First-principles data

Within r2SCAN+rVV10, the reaction N-H* + MoOF4 → N-MoOF3* + HF on β-Si3N4(0001) with 6.0 OH and 6.0 NH per nm² (1.50 nm² cell) (remark: the slab has a lower form) is found to have a d_TS(H–F) of the bond formed in the reaction of 1.01 angstrom, a d_TS(Mo–N) of the bond formed in the reaction of 2.35 angstrom, a d_TS(N–H) of the bond cleaved in the reaction of 1.57 angstrom and a lower bound on the imaginary frequency of the transition state of 124 cm⁻¹.